First-principles data

polar o-phase (Pca21) Hf<sub>0.5</sub>Zr<sub>0.5</sub>O<sub>2</sub> (011) film with 8 layers of metal ions and vacuum on both sides, [001] polar axis, Hf and Zr on alternating atomic planes, HCl adsorbed on both surfaces at 1 per 37 Å² each
functional: r2SCAN on r2SCAN+rVV10 geometries
remark: not checked against measurements; it may have no barrier to the lower form; sensitive to the arrangement of H; only metastable
vacuum level on the side the polarization points toward minus that on the opposite side: -1.99 eV